DFT results

chlorinated (110) surface of rutile TiO₂ bearing 2.6 Cl/nm² at terminal sites and 2.6 Cl/nm² at bridging sites, etch step *TiCl2 + HCl(g) → *TiCl2-Cl + H (on 1 O), where Cl is shared with Ti (HCl splitting its H-Cl bond), site with one Ti having initial d(Ti–O) = 1.83, 1.84, 1.96, 2.01 Å and d(Ti–Cl) = 2.47, 2.50 Å, cell area 1.15 nm² / rev-vdW-DF2//r²SCAN+rVV10 (remark: not checked against measurements; includes the strain of a crowded layer; sensitive to the slab's thickness) / binding energy of the reactant on the surface before reaction (negative if bound): -0.56 eV
InGaZnO₄ in the amorphous phase, In atom (bonded to 5 O; 3.54 Å from the defect) at an O vacancy with one H 4.0 Å away (charge -1; as H on metal; the missing O was bonded to 1 In, 1 Ga and 1 Zn; the metals nearest to the vacant site are Ga at 1.4 Å, In at 1.7 Å, Zn at 2.2 Å, Zn at 3.3 Å and In at 3.5 Å) / r2SCAN meta-GGA (remark: not checked against measurements; a learned potential made the glass; metals trap two of the electrons, and in HSE06 such forms are almost never as stable as charge +1; without the cell's charged background, about 0.2 eV higher per unit of positive charge; with the core hole its sign may differ) / initial-state indium 1s core-electron binding energy minus its mean value in the film without defects: 0.00 eV / initial-state chemical shift of the In 1s XPS binding energy from the same atom's defect-free value: 0.17 eV
sapphire (alumina), C–Ca defect pair (C_O–Ca_Al), charge -1, spin 1, about C1 symmetry, nucleus: C with 3 Al at 1.91 to 2.08 Å and 1 Ca at 2.34 Å, part of the defect and with the most spin / r²SCAN on HSE06 geometries / N↑ − N↓ in the atom's Voronoi cell: 1.496 electrons
hydrogen-passivated silicon (110) surface outside the reaction site, reaction SiHCl3(g) → SiHCl2* + Cl* (dissociative adsorption) at two top atoms that face each other across a trough (bare Si and bare Si), 1.25 nm² supercell / transition-state theory on rev-vdW-DF2//r²SCAN+rVV10 (remark: r2SCAN+rVV10 missed its lab check on barriers) / log10 of the rate in s⁻¹ per unoccupied site for gas-phase reactant at 1 Torr crossing the barrier at 400 °C: 2.0 / log10 of the rate in s⁻¹ per unoccupied site for gas-phase reactant at 1 Torr crossing the barrier at 600 °C: 1.9 / log10 of the rate in s⁻¹ per unoccupied site for gas-phase reactant at 1 Torr crossing the barrier at 800 °C: 1.9 / log10 of the rate in s⁻¹ per unoccupied site for gas-phase reactant at 1 Torr crossing the barrier at 1000 °C: 1.9 / log k (base 10, s⁻¹) referenced to the adsorbed state, T = 400 °C: 11.0 / log k (base 10, s⁻¹) referenced to the adsorbed state, T = 600 °C: 11.2
H-terminated Ge(111) (one H per surface Ge atom), etch step (*Ge)3GeH + Br(g) → (*Ge)3Ge• + HBr(g) (Br• taking H), cell area 1.25 nm² / HSE06-D3(BJ)//r²SCAN+rVV10 with a ωB97M-V cluster correction (remark: not checked against measurements) / desorption energy of the gas-phase product: 0.15 eV
zinc oxide (ZnO), Ag–Ga defect pair (Ag_Zn–Ga_Zn), charge +1, spin 1/2, about C1 symmetry, nucleus: Zn with 4 O at 1.96 to 1.99 Å, 3.08 Å from the atom with the most spin / HSE06 hybrid DFT (remark: the isotropic part lacks core polarization) / zinc-67 hyperfine interaction along the principal axis of weakest coupling: -4.27 MHz / middle ⁶⁷Zn A-tensor principal value (ordered by magnitude): -6.31 MHz / ⁶⁷Zn principal hyperfine coupling constant (largest in magnitude): -6.74 MHz
polar orthorhombic (Pca21) HfO₂ with Y on 12.5% of the cation sites and compensating vacancies on 3.12% of the O sites, lattice-matched to the polar phase's (111) plane under +2% biaxial strain, own minimum-energy orientation, cation disorder from a single Hf₂₈Y₄O₆₂ SQS / DFT-LDA (remark: not checked against measurements) / total energy relative to the ferroelectric orthorhombic (Pca2_1) film: 0.0 meV per formula unit
Ti substituting for Si at the coincidence interface of tetragonal WSi₂(110) with Ta-terminated WC-type TaN(0001), areal solute density 1/0.71 nm⁻², commensurate 4:9 surface cells, θ = 0.2°, ε(TaN) = 3.1%, 2.3% / r2SCAN meta-GGA (remark: not checked against measurements; an idealized interface, with no sites tried inside the TaN; the host has moments that may be an artifact; the conductor would break within itself first) / bulk-to-free-surface segregation energy of a substitutional solute, bulk WSi₂ to WSi₂ fracture surface (negative ⇒ segregation favoured): -1.76 eV